compound & symmetry & case & method & remark & result \\
\hline
monoclinic LaY5Ir2O14 & C2/m, no. 12 & - & HISS & - & largest local spin magnetic moment μ_spin 1.182 μ_B \\
ZrSn4S7Se3 & P3m1 & - & r²SCAN+D3(BJ) & - & unit-cell edge length a 3.707 Å; cell length c 30.06 Å \\
tetragonal CeNi2Si2 & I4/mmm, no. 139 & neutral point defect V(Si), supercell of 25 atoms & DFT (r2SCAN) & doubtful & density of electronic states g(E) within roughly 0.4 eV on either side of the Fermi level 1.524 states/eV per atom \\
α-Cu2V2O7(010) slab & - & 5.1-Å-thick slab & hybrid DFT (HSE06) & not the ground state & net magnetic moment μ 0.18 Bohr magnetons per atom \\
In3Ga3PSb5 & Pmm2 & - & TASK & - & density of electronic states g(E) within roughly 0.4 eV on either side of the Fermi level 0.018 states/eV per atom \\
Co3ZnC & R-3m & Mg substituting for Zn, 1 in 7 & DFT (r2SCAN) & doubtful: the cells may be in different spin or electronic states, so their differences needn't come from the stated change & unit-cell edge length a 5.296 Å; cell length c 6.504 Å; average of the 12 shortest interatomic distances from the doping site 2.707 Å; ΔV/V (per-atom volumes) -0.937 % \\
triclinic Cd5HgTe6 & P1, no. 1 & point defect Bi(Cd) (site 4 of 5), 1/10 substitution & HLE16 & - & calculated max. energy gap near EF 1.005 eV; calculated highest occupied to lowest unoccupied eigenvalue gap 0.000 eV \\
monoclinic Cd2ZnNAs & P2_1/m, no. 11 & - & DFT-PBEsol & - & calculated Eg 0.00 eV \\
orthorhombic Sr2Ag3ZnAl4 & C222, no. 21 & point defect Au(Ag) (4-fold site), 1/9 substitution & hybrid DFT (HSE06) & - & density of electronic states g(E) within roughly 0.4 eV on either side of the Fermi level 0.384 states/eV per atom \\
tetragonal NiAu2Zn(110) slab & P4mm, no. 99 & 8.1-Å-thick slab & hybrid DFT (HSE06) & - & work function 4.74 eV \\
orthorhombic ZnVAlO4 & Imma, no. 74 & - & PBEsol+DMFT & - & largest local d moment surviving at long times in the paramagnet 1.964 μ_B; maximum equal-time d-shell moment 2.158 μ_B \\
tetragonal RuIrO4(110) slab & I4_1md, no. 109 & 11.2-Å-thick slab & DFT (r2SCAN) & - & average nearest-neighbor distance 1.929 Å; distance between the top and bottom atomic planes of the slab 10.85 Å; minimum atomic pair distance r_min 1.896 Å \\
CrZn4 & - & (110) film, about 13 Å thick ({210} on the underlying cubic axes) & PBEsol+DMFT & - & largest local d moment surviving at long times in the paramagnet 3.487 μ_B; maximum equal-time d-shell moment 3.684 μ_B \\
CaNbRh2 & - & (110) thin film, with a thickness of about 9 Å, orientation given in the ordered crystal's own axes & DFT (LDA) & - & calculated Eg 0.00 eV \\
tetragonal Y2Sc4Sn3O2(101) slab & I4/mmm, no. 139 & 12.8-Å-thick slab & vdW-DF2 & doubtful: it includes the strain energy of another functional's geometry & surface energy per unit area 0.97 J m-2 \\
trigonal LaScPd2Ga2(10-10) slab & P-3m1, no. 164 & 7.7-Å-thick slab & hybrid DFT (HSE06) & - & density of electronic states g(E) within roughly 0.2 eV on either side of the Fermi level 0.632 states/eV per atom \\